Calculated properties

According to HSE06, a F dopant on an O site in Na₃SbO₃ (#217) has a transition level above valence band (+1/0) of 2.00 eV, a transition level below conduction band (+1/0) of 2.08 eV, a transition level above valence band (0/-1) of 2.89 eV and a transition level below conduction band (0/-1) of 1.20 eV.
According to r2SCAN, a neutral Ga vacancy in In3GaO6 (Ia-3) (Ga-rich) has a unrelaxed formation energy of 11.35 eV and a change of net moment of 1 μB.
According to r2SCAN, RhCuGa₂(001) (#67) (half a plane of Cu termination above Ga) has a tensile surface stress averaged over directions of 1.7 N/m.
According to HSE06, a (100)-oriented surface of ZnCN₂ (zinc cyanamide) (#122) (Zn termination above CN₂, from the bulk band edges) has an ionization energy of 6.77 eV.
At the HSE06 level, a (101̄4)-oriented surface of Ba₂NH (barium nitride hydride) (#166) (Ba termination above NH, from the bulk band edges) shows an electron affinity of 0.72 eV.
At the r2SCAN level, defect chalcopyrite zinc gallium selenide(110) (#82) (half a plane of GaSe₂ termination above Se, from the bulk band edges) shows an electron affinity of 4.45 eV.
According to r2SCAN, a (001)-oriented surface of Li₃TaO₄ (lithium orthotantalate) (#13) (Li₃TaO₄ termination above Li₃TaO₄, from the bulk band edges) has an electron affinity of 1.90 eV.
According to r2SCAN+rVV10, SnGeSe₃ (#162) has an exfoliation energy of 19.8 meV/Å², an exfoliation energy of 76 meV/atom, an exfoliation energy from a better stacking of 20.3 meV/Å², a layer states at Fermi level of 0.46 per eV per atom and a layer work function of 5.17 eV.
According to HSE06, C on Si's site in β-Si3N4 (P63/m) (remark: C_Si(-4) can rearrange into a lower defect; some electrons of C_Si(-4) may be the host's own; C_Si(-4) may not be converged) has a transition level above valence band (-2/-4) of 5.40 eV and a transition level below conduction band (-2/-4) of 0.38 eV.
At the r2SCAN+rVV10 with HSE06 band edges level, a Cu-site vacancy in CuTiPSe₅ (#2) (site 2i at 0.04 0.35 0.37, in the growth that favours it most) (remark: further charges may be stable) shows a formation energy with Fermi level in mid gap of 0.41 eV.
At the r2SCAN+rVV10 with HSE06 band edges level, a N dopant on a Te site in GeNb₂Te₄ (#14) (site 4e at 0.37 0.74 0.12, in the growth that favours it most) shows a formation energy with Fermi level in mid gap of 2.72 eV.
At the r2SCAN with HSE06 band edges level, a Sb-site vacancy in ScGeSbO₆ (#102) (in the growth that favours it most) shows a formation energy with Fermi level at valence band top (charge +3) of 5.99 eV, a formation energy with Fermi level at valence band top (charge +2) of 6.52 eV, a formation energy with Fermi level at valence band top (charge 0) of 8.78 eV, a formation energy with Fermi level at valence band top (charge -1) of 10.26 eV, a formation energy with Fermi level at valence band top (charge -2) of 12.37 eV and a formation energy with Fermi level at valence band top (charge -4) of 16.75 eV.
According to r2SCAN, the (1-10) surface of SrRuF6 (P-1) (ending in F over F and F) has a surface energy of 0.24 J/m2.
According to r2SCAN, Ga and In on each other's sites in InGa3O6 (Cm) (charge: 0) has an energy to exchange two nearby atoms of 0.17 eV.
At the HSE06 level, Al vacancy in MgAl2S4 (R-3m) (remark: further charges may be stable) shows a transition level above valence band (+1/-1) of 0.96 eV, a transition level below conduction band (+1/-1) of 2.02 eV, a transition level above valence band (-1/-3) of 1.69 eV and a transition level below conduction band (-1/-3) of 1.29 eV.
At the HSE06 level, LiMnI₃ (#12) shows a calculated layer band gap of 4.43 eV.